Simulation summary

According to r2SCAN + dilute-defect thermodynamics, the Rhᵢ defect in rhodium aluminide [Pm3̄m] (near-⟨101⟩ Rh-Rh split interstitial on the Rh site) (remark: not checked against measurements) has an effective defect formation energy E_f,eff from the local Arrhenius slope of concentration at 300 °C, stoichiometric compound of 7.44 eV, an E_f^eff (300 °C, 0.2 at.% excess Al) of 8.28 eV and an E_f^eff (300 °C, 0.2 at.% excess Rh) of 6.59 eV.

At the r2SCAN + dilute-defect thermodynamics level, the Pd_Al defect in Pd₂Al₃ [P3̄m1] (Wyckoff site with 1 equivalent positions per conventional cell, oriented site-symmetry symbol -3m.) (remark: not checked against measurements) shows an effective defect formation energy E_f,eff from the local Arrhenius slope of concentration at 300 °C, stoichiometric compound of 2.92 eV, an E_f^eff (300 °C, 0.2 at.% excess Al) of 3.51 eV and an E_f^eff (300 °C, 0.2 at.% excess Pd) of 1.93 eV.

At the PBEsol + dilute-defect thermodynamics level, the Coᵢ defect in cobalt disilicide [Fm3̄m] (lowest-energy non-dumbbell interstitial found, in an open site) (remark: not checked against measurements) shows an effective defect formation energy E_f,eff from the local Arrhenius slope of concentration at 300 °C, stoichiometric compound of 0.59 eV, an E_f^eff (300 °C, 0.2 at.% excess Co) of 0.00 eV and an E_f^eff (300 °C, 0.2 at.% excess Si) of 0.93 eV.

According to PBEsol + dilute-defect thermodynamics, the V_Al defect in CuAl [C2/m] (Wyckoff site of multiplicity 2 (2/m), cell setting with β = 125°) (remark: the same calculation in r2SCAN missed its lab check on diffusion in compounds) has an effective defect formation energy E_f,eff from the local Arrhenius slope of concentration at 300 °C, stoichiometric compound of 1.02 eV, an E_f^eff (300 °C, 0.2 at.% excess Al) of 1.31 eV and an E_f^eff (300 °C, 0.2 at.% excess Cu) of 0.82 eV.

According to PBEsol + dilute-defect thermodynamics, the V_Al defect in Ru₂Al₃ [I4/mmm] (Wyckoff multiplicity 4, site symmetry 4mm) (remark: the same calculation in r2SCAN missed its lab check on diffusion in compounds; uses lower magnetic states in which it wasn't relaxed) has an effective defect formation energy E_f,eff from the local Arrhenius slope of concentration at 300 °C, stoichiometric compound of 2.23 eV, an E_f^eff (300 °C, 0.2 at.% excess Al) of 2.97 eV and an E_f^eff (300 °C, 0.2 at.% excess Ru) of 1.50 eV.

At the r2SCAN + dilute-defect thermodynamics level, the Si_Lu defect in lutetium monosilicide [Cmcm] (remark: not checked against measurements) shows an effective defect formation energy E_f,eff from the local Arrhenius slope of concentration at 300 °C, stoichiometric compound of 2.90 eV, an E_f^eff (300 °C, 0.2 at.% excess Lu) of 7.12 eV and an E_f^eff (300 °C, 0.2 at.% excess Si) of 0.00 eV.

According to PBEsol + dilute-defect thermodynamics, the V_Mo defect in Mo₃Al [Pm3̄n] (remark: the same calculation in r2SCAN missed its lab check on diffusion in compounds) has an effective defect formation energy E_f,eff from the local Arrhenius slope of concentration at 300 °C, stoichiometric compound of 3.26 eV, an E_f^eff (300 °C, 0.2 at.% excess Al) of 2.92 eV and an E_f^eff (300 °C, 0.2 at.% excess Mo) of 3.60 eV.

According to PBEsol + dilute-defect thermodynamics, Si on Ni's site paired with interstitial Ni in nickel monosilicide [Pnma] (lowest-energy structure identified) (remark: not checked against measurements) has an effective defect formation energy E_f,eff from the local Arrhenius slope of concentration at 300 °C, stoichiometric compound of 2.88 eV, an E_f^eff (300 °C, 0.2 at.% excess Ni) of 3.75 eV and an E_f^eff (300 °C, 0.2 at.% excess Si) of 1.66 eV.

At the r2SCAN + dilute-defect thermodynamics level, the Os_Al defect in Os₂Al₃ [I4/mmm] (Wyckoff multiplicity 4, site symmetry 4mm) (remark: not checked against measurements; uses lower magnetic states in which it wasn't relaxed) shows an effective defect formation energy E_f,eff from the local Arrhenius slope of concentration at 300 °C, stoichiometric compound of 2.04 eV, an E_f^eff (300 °C, 0.2 at.% excess Al) of 3.37 eV and an E_f^eff (300 °C, 0.2 at.% excess Os) of 0.70 eV.

At the PBEsol + dilute-defect thermodynamics level, the Alᵢ defect in Al₅W [P6₃22] ((Al-Al)_Al split interstitial, lowest-energy form found) (remark: not checked against measurements) shows an effective defect formation energy E_f,eff from the local Arrhenius slope of concentration at 300 °C, stoichiometric compound of 4.50 eV, an E_f^eff (300 °C, 0.2 at.% excess Al) of 4.25 eV and an E_f^eff (300 °C, 0.2 at.% excess W) of 4.75 eV.

According to PBEsol + dilute-defect thermodynamics, Mo on Si's site paired with interstitial Si in trimolybdenum silicide [Pm3̄n] (lowest-energy structure identified) (remark: not checked against measurements) has an effective defect formation energy E_f,eff from the local Arrhenius slope of concentration at 300 °C, stoichiometric compound of 7.55 eV, an E_f^eff (300 °C, 0.2 at.% excess Mo) of 7.10 eV and an E_f^eff (300 °C, 0.2 at.% excess Si) of 8.01 eV.

According to r2SCAN + dilute-defect thermodynamics, Al vacancy in PdAl [P213] (remark: this method missed its lab check on diffusion in compounds) has an effective defect formation energy E_f,eff from the local Arrhenius slope of concentration at 300 °C, stoichiometric compound of 1.79 eV, an E_f^eff (300 °C, 0.2 at.% excess Al) of 2.58 eV and an E_f^eff (300 °C, 0.2 at.% excess Pd) of 1.01 eV.